Q: What does OFR2 give for Hg2SiGeP4 in I-4, tetragonal?
A: The mean electron mass is 0.07 m_e.

Task: estimate the r2SCAN meta-GGA result for Sr3Ti2SnO9 in P-3m1.
Answer: mean electron mass 1.30 m_e

Q: What does HISS give for LiHg2TlS4 in I-42m?
A: The mean electron mass is 0.18 m_e.

Q: What does r2SCAN meta-GGA give for GaAuZr in F-43m, cubic?
A: The mean electron mass is 0.45 m_e.

Task: estimate the GGA-PBEsol result for In2YCsBr6 in R3, rhombohedral.
Answer: mean electron mass 2.51 m_e

Task: estimate the r²SCAN+D3(BJ) result for GaAl2As3 in R3, rhombohedral.
Answer: mean electron mass 0.14 m_e

Task: estimate the r²SCAN+D3(BJ) result for As4Te4SeS in P2/m, monoclinic.
Answer: mean electron mass 0.11 m_e

Task: estimate the MS-PBEl result for LiNaH2S2 in C2, monoclinic.
Answer: mean electron mass 0.50 m_e

Task: estimate the DFT-LDA result for SnLi2Se3 in Imm2, orthorhombic (remark: doubtful).
Answer: mean electron mass 0.21 m_e

Q: What does HSE06 hybrid DFT give for CuAgCdSnS2Te2 in C2?
A: The mean electron mass is 0.11 m_e.

Q: What does optPBE-vdW give for Cs2Mg2SbBi in P4mm, tetragonal?
A: The mean electron mass is 0.27 m_e.

Q: What does TPSS give for Cs3PS3 in R3m, rhombohedral?
A: The mean electron mass is 0.75 m_e.

Q: What does r2SCAN meta-GGA give for SrGeSO6 in P312, trigonal?
A: The mean electron mass is 0.50 m_e.

Task: estimate the r2SCAN meta-GGA result for K2CaSn2S4 in C2/m.
Answer: mean electron mass 0.46 m_e

Q: What does AM05 give for V2AlYO8 in I-4, tetragonal?
A: The mean electron mass is 3.26 m_e.

Task: estimate the BEEF-vdW result for TaHfScO6 in P42nm, tetragonal (remark: doubtful).
Answer: mean electron mass 1.58 m_e